First-principles data

According to PBEsol+D3(BJ), a 2D form of ordered SnS1.5Se0.5 (space group Pmc2_1, no. 26) (2-layer) has a calculated min. direct gap of 0.922 eV.

According to DFT-HSE06, MgZnAsCl (space group P3m1, no. 156) has a calculated min. direct gap of 0.538 eV.

According to DFT-PBEsol, the (001) facet of rock-salt NaF (film 13.9 angstroms in thickness) has a calculated min. direct gap of 5.798 eV. Measurements on bulk NaF (Fm-3m) find a band gap of 11.5 eV (approximate).

At the rSCAN level, the (11-20) surface of Zn3STe2 (space group P3m1) (6.2 Å film) shows a calculated min. direct gap of 2.330 eV.

At the HSE06@PBE level, the (11-20) facet of trigonal LiNbO3 (film 10.3 angstroms in thickness) shows a calculated min. direct gap of 5.057 eV. Measurements on bulk LiNbO3 (R3c) find a smallest direct gap of 4.3 eV (single crystal, 298 K, direct transition).

According to HSE06@PBE, the (010) facet of SnGeSi4 (space group Imm2, no. 44) (hydrogen-terminated film, 12.0 Å thick) has a calculated min. direct gap of 1.043 eV.

At the DFT-r2SCAN level, CuPt-ordered In0.5Ga0.5P (space group R3m, no. 160) shows a calculated min. direct gap of 1.146 eV. Experimentally, it has a band gap of 1.85 eV (CuPt-ordered, 298 K, ordered alloy, smallest gap observed).

At the PBE+U level, the (110) facet of MgV2O6 (space group C2/m, no. 12) (film 12.7 angstroms in thickness) shows a calculated min. direct gap of 2.734 eV.

According to PBE0@PBE, the (010) facet of InGa2AlP4 (space group Cm, no. 8) (film 5.9 angstroms in thickness) has a calculated min. direct gap of 2.024 eV.

At the DFT-r2SCAN level, the (10-10) surface of wurtzite CuCl (space group P63mc) (13.2 Å film) (remark: doubtful: the cells may differ in a second way, such as a distortion that only some of them made, so their differences needn't come from the stated change) shows a calculated min. direct gap of 1.468 eV. In experiments on bulk CuCl (F-43m), the band gap is 3.4 eV (0 K).

At the HSEsol level, the (010) facet of AlNbO4 (space group Pnc2, no. 30) (film 4.6 angstroms in thickness) shows a calculated min. direct gap of 5.546 eV.

At the DFT-HSE06 level, the (010) facet of ordered Si0.5Ge0.5 (space group Imm2, no. 44) (hydrogen-terminated film, 12.9 Å thick) shows a calculated min. direct gap of 1.339 eV.